Simulation summary

* C20H28S4 (P-1): r2SCAN+rVV10 elastic tensor component C45 -0.1 GPa, elastic tensor component C46 0.6 GPa, elastic tensor component C56 -1.2 GPa
* SbAsP2 (Cm): r2SCAN+rVV10 hole effective mass mh* at 13° from [001] 0.11 m0, b-axis hole effective mass 0.19 m0, mh at 13° to the (100) plane normal 2.1 m0